| Compound | Space group | Case | Method | Result |
|---|---|---|---|---|
| Zn2Cd3S3Te2 | I-4m2 | - | GGA-PBEsol | mean electron mass 0.09 m_e |
| Hf2Ti5C2N5 | C2/m | neutral Hf vacancy, 42-atom cell | TM | density of states within about 0.4 eV of the Fermi level 0.297 states/eV per atom |